r²SCAN predicts that RuCuCo2Al4 (space group I4/mmm) has a lattice parameter a of 3.945 Å and a c-axis length of 12.52 Å.
GGA-PBEsol gives MgV2Se4 (space group C2/m) a minimum distance between any two atoms of 2.441 Å.
HSE gives the point defect Ni_{Nb} in rhombohedral KNbO3 (with 11.1% nickel) a calculated energy gap between occupied and unoccupied states of 0.000 eV and a maximum site-projected spin moment of 0.049 Bohr magnetons.
r²SCAN-L predicts that the point defect Sn_{Ti} in hexagonal TiB2 (on 1 of 8 sublattice sites) has a substitution energy E_sub of 7.64 eV.
r²SCAN+SOC predicts that the point defect Si_{Al} in PtCu2Al (space group I-4m2) (on 1 of 8 sublattice sites) has a D(E) averaged from about 0.4 eV below to about 0.4 eV above EF of 0.337 states/eV per atom.
HSE predicts that Ba5Au2O8 (space group I4/mmm) has a calculated electronic band gap of 2.85 eV.
OFR2 gives a (100) slab of AgZnVO4 (~8 Å thick) an E_vac − E_VBM of 6.71 eV.
GGA-PBEsol gives Pt substituting for Ag in La6AgGa (space group C2/m) (1 in 4) a lattice parameter a of 7.474 Å, a lattice constant b of 7.512 Å, a c-axis length of 9.230 Å, a mean dopant–neighbour distance over the 8 closest atoms of 3.087 Å and a relative change in volume per atom of -0.719 %.
optB88-vdW predicts that RhCo2Pt (space group I-4m2) (remark: doubtful: it includes the strain energy of another functional's geometry) has an enthalpy of formation of 0.01 eV/atom.
HSE gives the Pb4S3Se(010) surface (space group P2_1/m) (6.3 Å thick layer) an E_vac − E_VBM of 4.86 eV.
r²SCAN predicts that ThOsSi3 (space group I4mm) has a D(E) averaged from about 0.2 eV below to about 0.2 eV above EF of 0.321 states/eV per atom.
EV93 predicts that the Cs2MnBr6(111) surface (space group Fm-3m) (12.2 Å thick layer) has an E_vac − E_VBM of 5.73 eV.